1. V2AlC in P63/mmc, Ta on V's site: DFT (r2SCAN) magnetic moment of Ta 0 μB, relaxation volume 5.7 Å³, shortest Ta-C distance 2.11 Å, shortest Ta-Al distance 2.74 Å